Simulation summary

* Mg2TaIr2 (space group I4/mmm), (001) surface, sites: 2: RPA, on RPBE's structures adsorption energy of CO in the RPA -0.12 eV
* rhombohedral Ni4In3SnO12 (space group R3): r2SCAN energy of formation -1.44 eV/atom
* rhombohedral CuPt2Te2 (space group R-3m): r2SCAN shear modulus 33 GPa, Young's modulus 90 GPa
* Li2CdSiSe4 (space group Pmn21): HSE06 calculated least direct gap 3.00 eV, calculated band gap with spin-orbit coupling 2.91 eV